SrYCuS3 (Cmcm) by r²SCAN + SOC -> r²SCAN bandgap including SOC 1.55 eV